Simulation summary

At the DFT-r2SCAN level, Ga3AlN3As (Pm) (+1.2% biaxial strain in the (001) plane) shows a calculated band gap of 0.00 eV. According to LDA (VWN), Y2SnSe (R-3m) has a calculated band gap of 0.00 eV.